## CuAlI₄ [No. 82]
GGA-PBE results
theoretical direct gap E_g^dir: 2.52 eV